With EAM (force field), we obtain for Cu3Co4Ni5 (space group Pmm2) a mean atomic volume of 11.2 Å^3/atom.
With r²SCAN+rVV10, we obtain for PdSnSe<sub>4</sub> (space group P2<sub>1</sub>/c) a mean atomic volume of 23.8 Å^3/atom.